Calculated properties

| Crystal | Space group | Functional | Remark | Formation energy referenced to the I-42m phases of AuCu2SbS4 and HgCu2SbS4 [meV atom⁻¹] |
|---|---|---|---|---|
| HgAuCu4Sb2S8 | Amm2 | TM | doubtful: it includes the strain energy of another functional's geometry | 3.639 |